Computed values

With RPBE on r2SCAN geometries, we obtain for Zr in solid solution in HfN in Fm-3m (rich limits set by the pure elements or spontaneous vacancies, ignoring other compounds) (remark: the same calculation in r2SCAN missed its lab check) an equilibrium Ea for Hf-vacancy-assisted diffusion from the ground-state site, Hf-rich of 5.20 eV and a N-rich equilibrium activation enthalpy of diffusion via V_Hf, with its most stable site as the zero of energy of 4.44 eV.